Simulation summary

According to r²SCAN+rVV10, Pt₂ScSi(112) surface (space group Cmcm, orthorhombic) has a work function φ of 4.7 eV.